Simulation summary

- filled skutterudite LaFe4P12, under biaxial strain of +0.75% in the (001) plane: DFT-PBEsol strain energy 1.922 meV/atom, mean in-plane stress σ_∥ (positive = tensile) 2.957 GPa